Calculated properties

F$_{12}$HfK$_4$Zr (C2) was studied in DFT (r2SCAN) (remark: doubtful: it includes the strain energy of another functional's geometry), where its K$_2$HfF$_6$–K$_2$ZrF$_6$ mixing energy (C2/c endmembers as reference) equals 0.017 meV/atom.